Computed values

Compound  Symmetry  Case  Method  Remark  Result
inward diffusion of H at the Si-terminated PtSi(011) surface  -  axes b < a < c, 1.3 H atoms/nm², from its most stable site up to 2.37 Å deep to that 2.37 to 4.73 Å deep, no tunneling  rev-vdW-DF2 + harmonic transition-state theory  not checked against measurements; a host atom moved far off its site; a lower route may have been missed  log10 of the rate constant in s⁻¹ (200 °C) 4.9; log10 of the rate constant in s⁻¹ (300 °C) 6.3; log10 of the rate constant in s⁻¹ (400 °C) 7.3
HfSiO4  I41/amd  B on Si's site, charge -1, D2d symmetry, atom: the defect's B, with 4 O as neighbours  r²SCAN  -  single-atom (Einstein) wavenumber (stiffest axis, with all other atoms held) 794 cm-1; single-atom (Einstein) wavenumber (middle axis, with all other atoms held) 718 cm-1; single-atom (Einstein) wavenumber (softest axis, with all other atoms held) 716 cm-1
monoclinic HfO$_{2}$  -  Al-Al pair (Al$_\text{Hf}$–Al$_\text{Hf}$), charge -2  r²SCAN  such values missed their lab check, which had only other elements  initial-state Hf 4f binding-energy shift from the perfect crystal (one atom 2.8 Å from the defect's centre) -0.50 eV; initial-state Hf 4f binding-energy shift from the perfect crystal (one atom 3.0 Å from the defect's centre) -0.63 eV
Si(100)-(2×1), with one Br on each dimer atom  -  one impact of a neutral 25 eV Ar atom, incident along the normal, on a line that passes 0.93 Å from Br 2.1 Å above the top and 0.70 Å from Si at the top, slab at 0 K  PBEsol on r²SCAN geometries  not checked against measurements; one trajectory, not a mean  lasting energy change (of the relaxed slab and whatever left it, at rest, over the untouched slab and the free projectile) 5.33 eV
antipolar orthorhombic (Pbca) ZrO2 with Sc on 6.25% of the cation sites and compensating vacancies on 1.56% of the O sites  -  clamped to the polar phase's (111) plane at -1% biaxial strain, in its own lowest orientation, one quasi-random Zr30Sc2O63 cell  r²SCAN+rVV10  -  effective coordination number of Sc 6.3; mean bond length of Sc 2.135 Å; effective coordination number of Zr 6.8; mean bond length of Zr 2.140 Å; effective coordination number of O 3.4; mean bond length of O 2.138 Å
SiO$_{2}$ on strained Si$_{0.5}$Ge$_{0.5}$(001), lattice-matched in-plane to Si  -  Si dangling bond (backed by two Si and one Ge, a model of the Pb1 centre) near the interface, 1.0 Å into the Si0.5Ge0.5 from interface 1, total charge +1, reaction: Si-H + H on an anion → bare Si + H2  HISS + transition-state theory with a kT/h prefactor  one path at one site in one model; the reactants have a lower arrangement; the same calculation in HSE06 missed its lab check  log10 of the zero-point-corrected forward rate per second (at 125 °C) 9.6; log10 of the zero-point-corrected forward rate per second (at 400 °C) 11.2
H atom elimination from CH$_{2}$I$_{2}$ upon gas-phase electron capture to leave the CHI$_{2}$⁻ anion  -  -  ωB97M-V//ωB97X-D3(BJ)  not checked against measurements  thermochemical threshold energy at 0 K 2.21 eV
monoclinic ZrO$_{2}$(010) sandwiched between TiN(001) electrodes with an excess of 5.5 O atoms/nm²  -  O atom (bonded to 3 Zr at 2.08 to 2.24 Å and 1 La at 2.34 Å; bonded to the added La; 4.6 Å into the monoclinic ZrO2(010) from the electrode's outer plane) at La on Zr's site (2.8 Å into the monoclinic ZrO2(010) from the electrode's outer plane) in a stack  PBEsol ΔSCF on r²SCAN geometries  atoms' shifts narrowly missed their lab check; one small model of the interface; includes a wider rearrangement of the stack  core-level O 1s binding-energy shift (relative to the same atom without the defect) -0.29 eV; initial-state part of the O 1s shift (relative to the same atom without the defect) -0.34 eV; final-state (screening) part of the O 1s shift (relative to the same atom without the defect) 0.05 eV
Al solute at the (10$\bar{1}$2)[1$\bar{2}$10] symmetrical tilt grain boundary in hcp Ru  -  one solute atom per 0.69 nm²  GGA-PBEsol  only its sign in r2SCAN was checked against measurements  Rice-Wang change in the work of separation per solute atom (negative if embrittling) (solute left where the cleavage finds it) -0.33 eV
atomic Cl adsorbed on fluorinated bixbyite In2O3(111), with 10.1 F per nm²  -  coverage 0.56 per nm²  r²SCAN+rVV10  distant slab atoms move, so it may depend on the cell's size; one of several forms of this termination  deformation energy of the surface 0.61 eV; interaction energy of the deformed adsorbate and surface -1.51 eV; nonlocal dispersion term of the adsorption energy -0.19 eV; zero-point energy change on adsorption 0.03 eV; highest harmonic wavenumber of the adsorbate 293 cm-1
3-layer stack of H-MoTe2 in AbA BcB CaC stacking  -  sites lettered from the bottom, anions in capitals  rev-vdW-DF2  not checked against measurements  spacing between the facing atomic planes of layers 1 and 2 (from the bottom) 3.439 Å; spacing between the facing atomic planes of layers 2 and 3 (from the bottom) 3.440 Å
second transition state in the aqueous cleavage of the Si-C bond of Si(OH)3-CH2SiH3 (a cluster model of SiC or SiCO) by OH⁻  -  2 further explicit waters, etchant at 1 mol/L, associative path; at this point: Si-C breaks and H transfer  ωB97M-V/SMD//B3LYP-D4  -  Si-C Wiberg bond order (bond to the leaving group) 0.17; intrinsic atomic orbital charge on the central Si 1.89 e; intrinsic atomic orbital charge on the leaving C -1.25 e
the V adatom on Al-terminated D022 Al3V(101)  -  ideal cut, lowest-energy termination  r²SCAN  not checked against measurements; its lowest form is V on Al's site plus Al adatom; uses lower magnetic states in which it wasn't relaxed; this ideal face wouldn't be stable in equilibrium  Vineyard attempt frequency (along [010]) 7.0 THz; magnitude of the saddle's imaginary frequency (along [010]) 2.3 THz
Ti5Si3  P63/mcm  Ti on Si's site paired with one Si vacancy  RPBE  the same calculation in r2SCAN missed its lab check on diffusion in compounds  effective formation energy (stoichiometric crystal at 300 °C) 3.16 eV
Cu  Fm-3m  Ti on Cu's site at the extrinsic stacking fault on (111)  r²SCAN  -  Bader charge of Ti (on the site nearest the fault plane) 1.39 e; distance from Ti to its nearest atom (on the site nearest the fault plane) 2.564 Å; Bader charge of Ti (far from the fault) 1.38 e; distance from Ti to its nearest atom (far from the fault) 2.564 Å; relaxation volume (far from the fault) 5.2 Å³
bare RuAl(110)  -  Cl atom (bonded to Mo, and to Ru of the surface; one of 4 alike) of intact adsorbed MoCl5, coverage 1.00 per nm²  RPBE ΔSCF on r²SCAN+rVV10 geometries  not checked against measurements; at best metastable, as a reacted form is lower  core-level Cl 2p3/2 binding-energy shift (relative to Cl bonded to H in gaseous HCl, after adding the adsorbate-free surface's work function) -4.44 eV
Ir_6/α-cristobalite SiO$_{2}$(101) with 4.9 single Si–OH groups per nm²  -  unreacted with the surface  HSE06+D3(BJ)//r²SCAN+rVV10  the same calculation in r2SCAN+rVV10 missed its lab check; may include a change of the surface itself; rests on an intact structure that is metastable against reacting with the surface; the flat form isn't level  energy of the heaped or upright form less the flat-lying form -1.07 eV
Mg–Sb pair (neutral atoms, isolated)  -  lowest electronic state found, relative to the separate atoms  scalar-relativistic ωB97M-V  not checked against measurements  interaction energy (1.2 Å apart) 46.77 eV; interaction energy (1.3 Å apart) 32.42 eV; interaction energy (1.4 Å apart) 22.95 eV; interaction energy (1.5 Å apart) 16.46 eV; interaction energy (1.6 Å apart) 11.65 eV; interaction energy (1.8 Å apart) 5.554 eV
amorphous Ga$_{2}$O$_{3}$  -  O atom (neighbours Ga at 1.85 Å (which has 4 O), Ga at 1.89 Å (5 O), Ga at 2.04 Å (5 O); 2.37 Å from the defect) at an O vacancy (charge +2; the missing O was bonded to 3 Ga; nearest metals Ga at 2.1 Å, Ga at 2.1 Å, Ga at 2.3 Å, Ga at 2.7 Å and Ga at 3.1 Å), 1 eV broadening, energy scale calibrated to ZnO's measured peak  LAK with a full core hole on r²SCAN geometries  such values missed their lab check; a learned potential made the glass  onset of the O K-edge absorption (where the cross-section reaches 0.25 Mb) 532.60 eV; centroid of the O K-edge absorption (over 528 to 548 eV) 538.67 eV; peak energy of the O K-edge absorption (1st of 2 peaks) 534.0 eV; peak energy of the O K-edge absorption (2nd of 2 peaks) 540.5 eV
S at the coherent Ir(111)/Ru(0001) interface  -  one solute atom per 0.77 nm², matched at 1:1 surface cells, rotated by 0°, Ru strained by 0.5% and 0.5%  RPBE  the same calculation in r2SCAN missed its lab check; an idealized interface, with no sites tried inside the Ru; the conductor would break within itself first  Rice-Wang change in the work of separation per solute atom (negative if embrittling) (solute on the Ir fracture surface) -4.43 eV
gas-phase reaction Ti(MeCp)(NEt2)3 → Ti(MeCp)(NEt2)2 + NEt2  -  -  ωB97M(2)//PBE0-D3(BJ)  not checked against measurements  bond dissociation enthalpy at 298 K 280.0 kJ/mol
Rh  Fm$\bar{3}$m  nickel as a solute on the (111) face, unreconstructed, with the B step (close-packed, with a triangular microfacet), on the vicinal (332) surface with terraces 12.3 Å wide, one Ni per 8.0 Å of step, with Ni in place of a step-edge Rh atom  GGA-PBEsol  converged only to about 0.04 eV  change in the work function from the clean surface's 0.10 eV
silicon-rich hydrogenated amorphous silicon nitride (SiN:H) with 13% H (modelled as Si52N56H16)  -  reaction Si-H + HF → Si-F + H2 of one molecule with one Si-H bond, at one 1.49 Å bond picked for a low product, with the attacked Si bonded to 1 H and 3 N, and the leaving H to 1 Si, in the product  r²SCAN+rVV10  the glass is a bond-switching model  distance from the attacked Si to the molecule's F 1.62 Å
Mo  Im-3m  interstitial F, most stable site, F next to 4 Mo, F taken from HF with release of H2  PBEsol on rescaled r²SCAN geometries  not checked against measurements  solution energy (without zero-point energy) 4.48 eV; solution energy (with zero-point energy from r2SCAN) 4.45 eV